First-principles data

We ran r²SCAN on HSE06 geometries on the v_Zn–Sn_Ga pair in monoclinic InGaZnO4 in No. 10 (Ga and Zn ordered in rows, charge 0, spin 1/2, about C1 symmetry, nucleus: In with 6 O at 2.13 to 2.22 Å, 2.22 Å from the atom with the most spin, the lower in isotropic coupling's size of 2 such) (remark: this charge is never the stable one) and found that its NQCC of ¹¹⁵In is 181 MHz and its site spin magnetisation (Voronoi-cell integration) is -0.006 electrons.

When the v_In–Ti_In pair in c-In2O3 (charge -1, spin 1/2, on the In site with 6 O at a mean 2.18 Å and the In site with 6 O at a mean 2.19 Å, about C1 symmetry, nucleus: In with 6 O at 2.16 to 2.20 Å, 2.2 Å from the atom with the most spin) is calculated with r²SCAN on HSE06 geometries (remark: this charge is never the stable one), the NQCC of ¹¹⁵In is 159 MHz and the site spin magnetisation (Voronoi-cell integration) is -0.006 electrons.

We ran DD-PBE0 on HSE06 geometries on the v_O–In_Hf pair in monoclinic HfO2 in No. 14 (charge 0, spin 1/2, on the O site with 3 Hf at a mean 2.08 Å, about C1 symmetry, nucleus: In with 5 O at 2.12 to 2.32 Å, part of the defect and with the most spin) (remark: this charge is never the stable one) and found that its NQCC of ¹¹⁵In is -133 MHz and its site spin magnetisation (Voronoi-cell integration) is 0.326 electrons.